Formula & Symmetry & measured & Method & Remark & Magnetic moment [μ_B/atom] \\
\hline
CdNiO₃ & No. 148 & - & r2SCAN+U & - & 0.00 \\
CoRu3B6 & P3m1 & - & DFT (PBEsol) & - & 0.00 \\
LaSm₂Th₄N₇ & No. 166 & - & r2SCAN meta-GGA & 4f moments left out & 0.00 \\
Zr₅Bi₃S & No. 193 & - & r2SCAN meta-GGA & - & 0.00 \\
Na₆SrBi₂Mg₂HgO₁₂ & No. 3 & - & r2SCAN meta-GGA & - & 0.00 \\
Zn2AuInTe4 & I-4 & - & r2SCAN meta-GGA & - & 0.00 \\
digallium tritelluride & No. 44 & - & r2SCAN+rVV10 & - & 0.00 \\
Sc2HfC2O & P-3m1 & - & r2SCAN meta-GGA & - & 0.00 \\
SrFe2Si2 & I4/mmm & - & r2SCAN meta-GGA & - & 0.00 \\
NaSrScBr₆ & No. 163 & - & HSE06 hybrid DFT & - & 0.00 \\
GaAs₅ & No. 33 & - & r2SCAN+rVV10 & - & 0.00 \\
Cs2PdTe2 & Pbam & - & r2SCAN+rVV10 & - & 0.00 \\
spinel silicon nitride & - & - & r2SCAN+rVV10 & - & 0.00 \\
HgCdZn & No. 40 & - & r2SCAN+rVV10 & - & 0.00 \\
C₃H₅NS₂ & No. 2 & - & r2SCAN+rVV10 & - & 0.00 \\
LiAg₂SbSeS₃ & No. 7 & - & r2SCAN meta-GGA & - & 0.00 \\
CrRuB₈ & No. 43 & - & r2SCAN meta-GGA & - & 0.00 \\
CdZnSi₂P₄ & No. 82 & - & r2SCANh & - & 0.00 \\
Bi₇Ga₂O₁₁ & No. 39 & - & r2SCAN meta-GGA & - & 0.00 \\
copper(II) tantalate & No. 14 & - & r2SCAN meta-GGA & - & 0.00 \\
CaMnSiS₄ & No. 15 & - & r2SCAN meta-GGA & - & 0.00 \\
Ca₄ZrN₃ & No. 11 & - & r2SCAN meta-GGA & - & 0.05 \\
CsScP₂Se₆ & No. 149 & - & r2SCAN meta-GGA & - & 0.00 \\
TbNiAl₄Ge₂ & No. 166 & - & r2SCAN meta-GGA & 4f moments left out & 0.00 \\
Ti2Nb3Co4CuGe5 & I-4m2 & - & r2SCAN meta-GGA & - & 0.00 \\
Tl₂Ti₂O₇ & No. 227 & - & r2SCAN meta-GGA & - & 0.00 \\
NiAs-type manganese bismuth & - & saturation moment per atom 1.98 μB (NiAs type, annealed above 200 C) & r2SCAN meta-GGA & - & 1.98 \\
LiHf₄Te₈ & No. 12 & - & r2SCAN+rVV10 & - & 0.00 \\
silicon sesquioxide & No. 190 & - & r2SCAN meta-GGA & - & 0.00 \\
WRe3C2 & P3m1 & - & r2SCAN meta-GGA & - & 0.00 \\
2H-BaMnO3 & P63/mmc & - & r2SCAN+U & - & 0.00 \\
PrSiS₃ & No. 14 & - & r2SCAN+rVV10 & 4f moments left out & 0.00 \\